Calculated properties

Crystal	Space group	Theory	Volume [Å³ per atom]
SrZnAl	C2/m	DFT (r2SCAN)	24.4